Simulation summary

[r²SCAN+rVV10] clean Cu(111) surface after uptake of 4.6 S atoms/nm², lateral cell area of 0.66 nm²: average Bader charge of added S at an fcc hollow site, bonded to 3 Cu = -0.59 e, mean length of the bonds from added S in a face-centred cubic (fcc) hollow to its 3 Cu neighbours = 2.197 Å
[HISS] regular network In-O bond near the interface of a-InGaZnO4 with an a-Al2O3 overlayer, 2.0 Å into the amorphous InGaZnO4 from interface 1, total charge 0, reaction: among the atoms of In-O + HF, a step that breaks In-O, In-O, In-O, In-O, Zn-O, O-Al and O-H and forms In-O, In-O, In-F, In-O, O-Al, O-Al and O-H (remark: one path at one site in one model; may include a change elsewhere in the stack; not checked against measurements): energy of the initial state with respect to the neutral site plus free HF = -0.81 eV, final-state energy relative to the isolated neutral site and gas-phase HF = -1.55 eV
[harmonic transition-state theory on r²SCAN+rVV10//rev-vdW-DF2] elementary step Si3H8(ads) + F(ads) → SiH3SiH2SiH2(ads) + HF(ads) on the Si-terminated (110) surface of Mo5Si3 (remark: the same calculation in rev-vdW-DF2 missed its lab check on barriers; a bond is so stretched that an adsorbate may be little more than its pieces; only an estimate, as no saddle converged; a reactant or product has no intact minimum): log10 of the backward rate constant in site⁻¹ s⁻¹ at 300 °C and unit coverages = 12.3
[r²SCAN+rVV10] a-Al2O3 surface, OH coverage 7.2 nm⁻², etch step *Al + *OH + HCl(g) → *Al-Cl + H2O(g) (HCl turning OH into H2O), lateral cell area of 1.11 nm² (remark: one patch of a glass that a learned potential made; other bonds change too; the surface is metastable, as it has a lower form): zero-point energy correction to the pre-reaction adsorption energy = 0.07 eV
[RPBE//rev-vdW-DF2] CH3CHCH2_ads on molybdenum (111) (remark: the same calculation in rev-vdW-DF2 missed its lab check on binding energies): G_ads (harmonic), 10 Pa, 200 °C = 0.72 eV, G_ads (harmonic), 10 Pa, 300 °C = 0.99 eV, G_ads (harmonic), 10 Pa, 400 °C = 1.26 eV
[HSE06 ΔSCF on r²SCAN geometries] a-Ga2O3, O atom (neighbours Ga at 1.83 Å (which has 4 O), Ga at 1.87 Å (4 O), Ga at 1.92 Å (5 O)), undefected host, quenched structure no. 2 (remark: not checked against measurements; a learned potential made the glass): XPS chemical shift ΔE_b of the O 1s level relative to its mean in the defect-free film = -0.06 eV
[r²SCAN+rVV10] clean (111) facet of Pt, reaction HfI4 → HfI3* + I*, lateral cell area: 1.07 nm² (remark: this method missed its lab check on barriers; its electronic state is in doubt): activation barrier from the adsorbed state = 0.11 eV, E_TS − E(separated reactants) = -4.28 eV
[HSE06] O_B–H_ad complex in free-standing monolayer h-BN (remark: the same atoms are lower as another defect; depends on the cell's size; not checked against measurements): E_bind (energy cost of separating the pair) for neutral defects = 4.83 eV
[PBE0-D3(BJ)/SMD//B3LYP-D4] aqueous cleavage of the Si-Cl bond of Si(SiH3)3-Cl (a cluster model of silicon after a halogen's etch) by water (helped by NH4⁺), adduct-free direct pathway, 1 M etchant, 3 added explicit waters (remark: this method missed its lab check): ΔG of the reactant complex vs. separated reactants (25 °C) = 30.9 kJ/mol, transition-state free energy relative to infinitely separated reactants at 25 °C (Si–O bond forms as Si–Cl bond breaks, with H transfer) = 46.1 kJ/mol, ΔG(separated reactants → product complex) at 25 °C = 11.1 kJ/mol
[HSE06 ΔSCF on r²SCAN geometries] amorphous mixed oxide of indium, gallium and zinc in the atomic proportions 1:3:2, metal atom (of those within 4 Å) whose 1s level changes most at an O vacancy (charge +2) (remark: not checked against measurements; a learned potential made the glass; without the cell's charged background, about 0.2 eV higher per unit of positive charge; some sites include a lasting rearrangement of the glass): mean Ga 2p core-level binding-energy shift over 7 Ga sites (relative to the Ga mean in the defect-free film) = 0.72 eV, lowest shift in Ga 2p core-electron binding energy (ΔCEBE) among 7 gallium sites, measured from the gallium mean in the defect-free film = 0.46 eV, Ga 2p core-level binding energy shift relative to the Ga average in the defect-free film (maximum over 7 sites where the atom is Ga) = 0.93 eV
[B2GP-PLYP-D3(BJ)//ωB97X-D3(BJ)] the gas-phase dissociative ionization e⁻ + ZnEt2(OMe2) → ZnEt(OMe2)⁺ + C2H5 + 2 e⁻ (remark: not checked against measurements): thermodynamic energy threshold E_thr at 0 K = 7.90 eV
[r²SCAN+rVV10] unsupported 6-cation-layer ZrO2 (001) slab cleaved from the antipolar Pbca phase, indexing cell 10.1 Å × 5.3 Å × 5.1 Å, H2O uptake of 5 per 53 Å² per side (remark: not checked against measurements; some molecules are loosely bound and turn easily; sensitive to the arrangement of H): mean bond distance of OH bridging 2 cations on the side with the lower vacuum level = 2.19 Å, average Bader charge of OH bridging 2 cations on the termination with the lower vacuum level = -0.69 e, mean Bader charge of H2O bound to no cations (at the face with the lower vacuum level) = -0.02 e, mean bond distance of H2O attached to 1 cation on the side with the lower vacuum level = 2.29 Å, ⟨q_Bader⟩ for H2O coordinated by 1 cation on the lower-E_vac surface = -0.01 e
[HISS] Cl_O defect in a-In-Ga-Zn-O with a cation ratio of In:Ga:Zn = 3:1:1, site-averaged, E_F at the CBM, relative to ½Cl2 and ½O2 (remark: a learned potential made the glass; not checked against measurements; some sites trap no further electrons): E^f (q = +1) = 1.81 eV
[HSE06 on r²SCAN+rVV10 geometries] AlN (wurtzite), Lu content 33.3% of cation sites, (0001)-oriented film at +3% epitaxial strain, biaxial, one Al32Lu16N48 special quasirandom structure, uniform switching through the hexagonal layered (h-BN-type) phase: calculated band gap E_g (at the transition state) = 2.57 eV
[a collision-limit estimate on ωB97M(2)//PBE0-D3(BJ)] gas-phase reaction CoCl2(SMe2) → CoCl2 + Me2S (remark: not checked against measurements): upper bound on log10(k∞/s⁻¹) at 200 °C = 6.3, upper bound on log10(k∞/s⁻¹) at 300 °C = 8.1, upper bound on log10(k∞/s⁻¹) at 400 °C = 9.3
[RPBE//r²SCAN+rVV10] fluorine-terminated bixbyite-type Y2O3(111) with a F surface density of 3.1 nm⁻², reaction Y* + 3 F* + 3 SiCl4(g) → Y vacancy + YCl3(g) + 3 SiFCl3(g) at a top Y atom (originally bonded to 3 O and 3 F), lateral cell area of 1.94 nm² (remark: r2SCAN+rVV10 missed its lab check on which materials etch): overall ΔE per removed atom = 4.98 eV